## BiNbSb2O10 (Pm, no. 6)
PBEsol results
density: 5.907 g/cm³
mean distance to the nearest neighbour: 1.951 Å
lattice constant a: 6.767 Å
lattice constant b: 3.829 Å
lattice constant c: 7.914 Å
β of the conventional cell: 104.7 °

## Co3Pt (Pm-3m), at 10 GPa
PBEsol results
density of states within about 0.2 eV of the Fermi level: 1.214 states/eV per atom
mean Fermi velocity: 3.362 10⁵ m/s
spin polarisation near the Fermi level: -56.00 %
largest spin moment on one atom: 1.674 μB

## TiSiO4 (I41md, no. 109), biaxially strained by -0.75% in the (100) plane
MACE-MPA-0 (machine-learned potential) results
volume: 9.2 Å³ per atom

## cubic spinel Cd2SnO4
PBE results
formation energy: -1.22 eV per atom

## ordered Sc0.6In0.4N (I4/mmm, no. 139), -3% biaxial strain parallel to (001), zero out-of-plane strain
PBE results
energy relative to the unstrained cell: 33.77 meV/atom
mean in-plane stress, positive in tension: -15.91 GPa

## Cu-Zn compound Cu5Zn (P-3m1, no. 164)
PBEsol results
volume: 11.7 Å³ per atom

## ordered ZnSe0.2Te0.8 (Imm2, no. 44), biaxially strained by +0.75% in the (001) plane
Stillinger-Weber (force field) results
volume: 27.4 Å³ per atom

## tungsten platinum silicide (WPtSi) (Pnma, no. 62)
PET-OMat-S (machine-learned potential) results
lowest optical phonon at the zone centre (negative if imaginary): 57.74 cm⁻¹